{"compound": "the reaction CCHCHCO* → CCCHCO* + H* on Mo(110)", "method": "RPBE//rev-vdW-DF2", "remark": "not checked against measurements", "reaction energy (each species adsorbed separately) [eV]": 0.10}
{"compound": "alpha-Al2O3", "system": "aluminum vacancy defect, net spin moment: 2 μB for charge +1, 3 μB for charge 0, metastable defect configuration for charge 0", "method": "DD-r2SCAN", "remark": "one vibration describes it poorly; such values missed their lab check", "Huang Rhys factor (charge +1, from the geometry of charge 0)": 12, "effective phonon energy (charge +1, along the +1/0 configuration coordinate) [meV]": 110, "Huang Rhys factor (charge 0, from the geometry of charge +1)": 110, "effective phonon energy (charge 0, along the +1/0 configuration coordinate) [meV]": 47, "emission width at 0 K (electron capture at charge +1) [eV]": 1.36}
{"compound": "RuAl", "space_group": "Pm-3m, cubic", "system": "[011]-oriented step edge on the aluminum-terminated (100) face, unreconstructed, one layer high, from the vicinal (6 -1 1) surface with terraces 12.6 Å wide, third lowest-energy edge termination in PBEsol at midway chemical potentials, whose least coordinated atom is Al with 7 neighbours, with 1 fewer Al atom per period than the crystal and its terraces would have, for the Al atom with 12 neighbours within 3.09 Å", "method": "PBEsol", "outward displacement from the bulk site (normal to the vicinal surface) [Å]": -0.06, "mean change in its bond lengths from the bulk [%]": -1.0}
{"compound": "amorphous SiO2 on rutile SnO2(101)", "system": "O atom (bonded to 1 Si at 1.62 Å and 1 Sn at 1.95 Å with an angle of 131°; 0.6 Å into the amorphous SiO2 from the interface) in a stack", "method": "PBEsol ΔSCF on HSE06 geometries", "remark": "atoms' shifts narrowly missed their lab check; one small model of the interface; includes this model's interface dipole", "core-level O 1s binding-energy shift (relative to the mean line inside the rutile SnO2) [eV]": -0.21, "initial-state part of the O 1s shift (relative to the mean line inside the rutile SnO2) [eV]": -1.03, "final-state (screening) part of the O 1s shift (relative to the mean line inside the rutile SnO2) [eV]": 0.82}
{"compound": "B-doped SiGe (F-43m, 3.7×10²⁰ cm⁻³, 1.56% of Ge sites substituted)", "system": "ordered alloy, periodically repeated neutral dopants, lattice constants fixed at the undoped r2SCAN values, no SOC", "method": "r2SCAN", "remark": "the same calculation in HSE06 missed its lab check", "calculated change in the band gap (undoped host with as many holes in jellium) [eV]": 0.008, "optical effective mass (undoped host with as many holes in jellium) [m_e]": 0.299, "unscreened plasma energy (undoped host with as many holes in jellium) [eV]": 1.30}
{"compound": "bare Ru(0001)", "system": "reaction MeSH → CH3S* + H* (by C-H scission; MeSH = methanethiol), 1.01 nm² cell", "method": "rev-vdW-DF2//r2SCAN+rVV10", "remark": "r2SCAN+rVV10 missed its lab check on barriers", "activation barrier (from the adsorbed state) [eV]": 0.61, "transition-state energy (relative to the separated reactants) [eV]": -0.96}
{"compound": "amorphous SiO2 surface at a coverage of 4.1 OH per nm²", "system": "W atom (in F4W; bonded to 4 F, and to 2 O of the surface) of the adsorbed product of the step O-H* + O-WF5* → (O)2WF4* + HF (earlier: WF6 binds at O-H and loses F as HF), coverage 0.69 × 10¹⁴ cm⁻²", "method": "PBEsol ΔSCF on r2SCAN+rVV10 geometries", "remark": "its lab check passed, but had no case like this; one small patch, and a learned potential made the glass; the surface is metastable, as it has a lower form; its calibration, in a metal, may not carry over; the product may have lower forms; less sure, as electrons probably drifted into a level that the hole pulls down; functionals disagree widely; less sure for a transition metal in a compound", "core-level W 4f7/2 binding energy (from the vacuum level of the adsorbate-free surface, calibrated to one measured line) [eV]": 42.87}
{"compound": "beta-Si3N4", "system": "complex of silicon on the nitrogen site and a nitrogen vacancy defect, +2 charge state, on two nitrogen sites, one coordinated by 3 Si at 1.73 to 1.74 Å and the other by 3 Si at 1.73 Å", "method": "r2SCAN", "remark": "leaves out electrons in basins with no nucleus", "Bader charge of N (one atom 3.0 Å from the defect's centre) [e]": -2.30, "Bader charge of Si (one atom 3.0 Å from the defect's centre) [e]": 3.06, "Bader charge of Si (one atom 3.3 Å from the defect's centre) [e]": 2.81, "Bader charge of Si (one atom 3.4 Å from the defect's centre) [e]": 3.06, "Bader charge of N (mean over 3 atoms 3.5 Å from the defect's centre) [e]": -2.30, "Bader charge of N (one atom 3.6 Å from the defect's centre) [e]": -2.32}
{"compound": "Cl_O defect in a-In-Ga-Zn-O with a cation ratio of In:Ga:Zn = 1:3:6", "system": "charge -1, as a chloride ion, with two electrons trapped near it, with Cl bonded to Zn at 2.30 Å, Zn at 2.38 Å", "method": "r2SCAN", "remark": "a learned potential made the glass", "highest harmonic wavenumber of the defect's atoms, with the host held [cm-1]": 277, "Bader charge of that Cl [e]": -0.66}
{"compound": "C", "space_group": "Fd-3m, cubic", "system": "[100] tensile test at a constant confining pressure of 4 GPa, other stresses relaxed, stress and strain measured from the hydrostatically compressed state", "method": "r2SCAN", "distance between the C-C neighbours that the load stretches most (at 27.5% tensile strain) [Å]": 1.697, "distance between the C-C neighbours that the load stretches most (at 30% tensile strain) [Å]": 1.715}
{"compound": "w-GaN:Gd with Gd at 8.33% of cation sites", "system": "(0001) layer biaxially strained by +3%, one quasi-random Ga44Gd4N48 structure, one polar domain", "method": "r2SCAN+rVV10", "clamped-ion piezoelectric constant e33 [C/m²]": -0.75, "internal-strain part of the piezoelectric constant e33 [C/m²]": 2.21, "clamped-ion elastic constant C33 [GPa]": 387}
{"compound": "gaseous GaMe(AsH3)", "system": "name: (arsine)(methyl)gallium", "method": "r2SCAN-D4//ωB97X-D3(BJ)", "remark": "not checked against measurements; more diffuse functions might bind the anion more; the ion is at best metastable", "adiabatic electron affinity [eV]": 0.29, "anion vertical detachment energy [eV]": 0.37}
{"compound": "W_6 on bare wz-ZnO(10-10)", "system": "before reaction with the surface", "method": "HSE06+D3(BJ)//r2SCAN+rVV10", "remark": "the same calculation in r2SCAN+rVV10 missed its lab check; a larger cell may hold a lower, longer shape; rests on an intact structure that is metastable against reacting with the surface; the program warned about an electronic state; the flat form isn't level", "energy of the heaped or upright form less the flat-lying form [eV]": -0.41}
{"compound": "RhSi", "space_group": "Pnma, orthorhombic", "system": "vacancy-mediated Rh self-diffusion jump, jump distance 3.01 Å, fractional displacement (0, -0.5, 0.4)", "method": "RPBE", "remark": "not checked against measurements", "energy barrier [eV]": 3.00}
{"compound": "isolated MgO(110) slab of 10 cation planes built from the B1 (Fm-3m) phase", "system": "cell: 2×2, cell area: 50 Å², H2O uptake: 5 per face per cell", "method": "r2SCAN+rVV10", "remark": "not checked against measurements", "change from the bulk in the spacing between cation layers 1 and 2 (counted from the surface, mean of both faces) [%]": 4.9, "change from the bulk in the spacing between cation layers 2 and 3 (counted from the surface, mean of both faces) [%]": -1.9, "change from the bulk in the spacing between cation layers 3 and 4 (counted from the surface, mean of both faces) [%]": 0.8, "change from the bulk in the spacing between cation layers 4 and 5 (counted from the surface, mean of both faces) [%]": -0.3, "change from the bulk in the spacing between cation layers 5 and 6 (counted from the surface, mean of both faces) [%]": 0.3}
{"compound": "an isolated pair of neutral Cs and Pt atoms", "system": "lowest electronic state found, head-on collision, by centre-of-mass energy", "method": "scalar-relativistic PBE0", "remark": "not checked against measurements; lacks spin-orbit coupling, which matters here", "distance of closest approach (at 1 eV) [Å]": 1.967, "distance of closest approach (at 3 eV) [Å]": 1.887, "distance of closest approach (at 10 eV) [Å]": 1.728, "distance of closest approach (at 30 eV) [Å]": 1.526, "distance of closest approach (at 100 eV) [Å]": 1.269}